Compound, System, Theory, Remark, Average ΔE_seg per solute relative to the lowest-energy bulk site in RuAl (negative values favor segregation) [eV]
O at the Σ75 (3 -4 0)/(2 -11 10) 52.2° asymmetric GB in CsCl-type RuAl, "lowest configuration found in the search, areal density 3.0 solute atoms/nm²", DFT-r2SCAN, not checked against measurements, -1.57